First-principles data

1. monoclinic Hf₅N₆Nb [No. 12]: GGA-PBEsol magnetic moment per atom 0.00 μB per atom
2. monoclinic Ag₄Ge₂HgS₇ [No. 9]: HSE06 hybrid DFT magnetic moment per atom 0.00 μB per atom
3. Ga16Ge8SeS7 [I-4]: r2SCANh magnetic moment per atom 0.00 μB per atom
4. Cu2SnSeS2 [Imm2]: r2SCAN+rVV10 magnetic moment per atom 0.00 μB per atom
5. Zn3BeSe4 [P-43m]: r2SCAN meta-GGA magnetic moment per atom 0.00 μB per atom
6. triclinic Cd₈Ga₇P₈S₈Sb [No. 1]: r2SCANh magnetic moment per atom 0.00 μB per atom
7. Y4Sb3 [I-43d]: r2SCAN meta-GGA magnetic moment per atom 0.38 μB per atom
8. tetragonal Hf₃Sn₂ [No. 127]: r2SCAN meta-GGA magnetic moment per atom 0.00 μB per atom
9. ZnBeS2 [R3m]: r2SCAN meta-GGA magnetic moment per atom 0.00 μB per atom
10. RbHfF5 [Cmce]: r2SCAN meta-GGA magnetic moment per atom 0.00 μB per atom
11. tetragonal iron(II) aluminate [No. 141]: r2SCANh magnetic moment per atom 0.00 μB per atom
12. β-yttrium trifluoride: r2SCAN meta-GGA magnetic moment per atom 0.00 μB per atom